{"formula": "Ga4SSe3", "sg": "C2/m", "case": "neutral Se_Ga center (site 4 of 4), calculated in a cell of 32 atoms", "xc": "LDA", "total spin magnetic moment of the cell [Bohr magnetons]": 1, "largest atomic spin magnetic moment [Bohr magnetons]": 0.254}
{"formula": "Ag4SSe", "sg": "P4mm", "case": "Hg_Ag center, 1 of 16 replaced", "xc": "LAK", "total spin magnetic moment of the cell [Bohr magnetons]": 1, "largest atomic spin magnetic moment [Bohr magnetons]": 0.216}
{"formula": "HfS3", "sg": "P21/m", "case": "In substituting for S (site 3 of 3), 1 in 24", "xc": "rVV10", "remark": "doubtful", "total spin magnetic moment of the cell [Bohr magnetons]": 0.333, "largest atomic spin magnetic moment [Bohr magnetons]": 0.054}
{"formula": "Mg2ZnO3", "sg": "P42/mmc", "case": "In substituting for Zn, 1 in 4", "xc": "mTASK", "remark": "doubtful", "total spin magnetic moment of the cell [Bohr magnetons]": 1}
{"formula": "NaLa2FeO6", "sg": "R-3", "case": "Co substituting for Fe, 1 in 4", "xc": "r²SCAN+rVV10", "total spin magnetic moment of the cell [Bohr magnetons]": 11, "largest atomic spin magnetic moment [Bohr magnetons]": 2.472}
{"formula": "Cu2Rb2Te4Ti", "sg": "C222", "case": "Zn_Cu center (site 2 of 2), 1 of 8 replaced", "xc": "r2SCAN", "total spin magnetic moment of the cell [Bohr magnetons]": 1, "largest atomic spin magnetic moment [Bohr magnetons]": 0.539}
{"formula": "Mo3S4Te4W", "sg": "P-6m2", "case": "neutral V_Mo center (next to 6 Te), calculated in a cell of 48 atoms", "xc": "r2SCAN", "remark": "doubtful", "total spin magnetic moment of the cell [Bohr magnetons]": 0.286, "largest atomic spin magnetic moment [Bohr magnetons]": 0.038}
{"formula": "ilmenite-type CuVO3", "sg": "R-3", "case": "Cd substituting for V, 1 in 8", "xc": "PBEsol", "total spin magnetic moment of the cell [Bohr magnetons]": 3, "largest atomic spin magnetic moment [Bohr magnetons]": 0.346}
{"formula": "hexagonal GaO3Y", "sg": "P6_3cm", "case": "Cd_Y center (site 1 of 2), 1 of 6 replaced", "xc": "r2SCAN", "total spin magnetic moment of the cell [Bohr magnetons]": 1, "largest atomic spin magnetic moment [Bohr magnetons]": 0.123}
{"formula": "Li4NpO5", "sg": "I4/m", "case": "neutral Li interstitial, 30-atom cell", "xc": "PBEsol", "total spin magnetic moment of the cell [Bohr magnetons]": 4, "largest atomic spin magnetic moment [Bohr magnetons]": 1.222}
{"formula": "CdHgMgTe3", "sg": "P-4m2", "case": "Mn_Cd center, 1 of 4 replaced", "xc": "PBEsol", "total spin magnetic moment of the cell [Bohr magnetons]": 5, "largest atomic spin magnetic moment [Bohr magnetons]": 4.146}
{"formula": "Ba3Fe2O9Ti", "sg": "P-3m1", "case": "neutral V_Fe center, calculated in a cell of 30 atoms", "xc": "SCAN+rVV10", "total spin magnetic moment of the cell [Bohr magnetons]": 10, "largest atomic spin magnetic moment [Bohr magnetons]": 2.332}
{"formula": "lithium strontium orthosilicate", "sg": "I-42m", "case": "neutral V_Si center, calculated in a cell of 32 atoms", "xc": "r2SCAN", "total spin magnetic moment of the cell [Bohr magnetons]": 4, "largest atomic spin magnetic moment [Bohr magnetons]": 0.732}
{"formula": "B3 magnesium selenide", "case": "Mn_Mg center, 1 of 27 replaced", "xc": "r²SCAN+rVV10", "total spin magnetic moment of the cell [Bohr magnetons]": 5, "largest atomic spin magnetic moment [Bohr magnetons]": 4.454}
{"formula": "MoS7SeW3", "sg": "Pm", "case": "neutral W_i center, calculated in a cell of 24 atoms", "xc": "r²SCAN+rVV10", "remark": "doubtful: the moment doesn't fit the electron count, so bands are partly filled on this k-mesh", "total spin magnetic moment of the cell [Bohr magnetons]": 0.761, "largest atomic spin magnetic moment [Bohr magnetons]": 0.175}
{"formula": "CuFe3Sb12", "sg": "R-3", "case": "neutral V_Fe center, calculated in a cell of 32 atoms", "xc": "PBEsol", "remark": "doubtful", "total spin magnetic moment of the cell [Bohr magnetons]": 0.000}
{"formula": "AuNaS", "sg": "P6_3/mmc", "case": "neutral V_S center, calculated in a cell of 24 atoms", "xc": "r²SCAN+D3(BJ)", "remark": "doubtful", "total spin magnetic moment of the cell [Bohr magnetons]": 0.001}
{"formula": "AcNa2S4Y", "sg": "P2/m", "case": "neutral V_Ac center, calculated in a cell of 32 atoms", "xc": "r²SCAN+D3(BJ)", "total spin magnetic moment of the cell [Bohr magnetons]": 3, "largest atomic spin magnetic moment [Bohr magnetons]": 0.420}
{"formula": "CoCuF6", "sg": "C2/m", "case": "Ag substituting for Cu, 1 in 4", "xc": "BEEF-vdW", "remark": "doubtful: the cells may be in different spin or electronic states, so their differences needn't come from the stated change", "total spin magnetic moment of the cell [Bohr magnetons]": 16.02}
{"formula": "CdI2-type silicon disulfide", "case": "Nb_Si center, 1 of 9 replaced", "xc": "vdW-DF-cx", "remark": "doubtful: the moment doesn't fit the electron count, so bands are partly filled on this k-mesh", "total spin magnetic moment of the cell [Bohr magnetons]": 0.780, "largest atomic spin magnetic moment [Bohr magnetons]": 0.430}
{"formula": "KRhTe2", "sg": "P-3m1", "case": "Ru_Rh center, 1 of 9 replaced", "xc": "r²SCAN+rVV10", "total spin magnetic moment of the cell [Bohr magnetons]": 0.981, "largest atomic spin magnetic moment [Bohr magnetons]": 0.461}
{"formula": "Ca2S4Sn", "sg": "Pbam", "case": "neutral V_Ca center, calculated in a cell of 28 atoms", "xc": "r²SCAN+D3(BJ)", "total spin magnetic moment of the cell [Bohr magnetons]": 1.988, "largest atomic spin magnetic moment [Bohr magnetons]": 0.221}
{"formula": "scheelite-type calcium molybdate", "case": "Er_Ca center, 1 of 4 replaced", "xc": "r2SCAN", "total spin magnetic moment of the cell [Bohr magnetons]": 2, "largest atomic spin magnetic moment [Bohr magnetons]": 2.754}
{"formula": "bismuth oxyselenide", "sg": "I4/mmm", "case": "Co_Bi center, 1 of 10 replaced", "xc": "r2SCAN", "total spin magnetic moment of the cell [Bohr magnetons]": 2, "largest atomic spin magnetic moment [Bohr magnetons]": 1.687}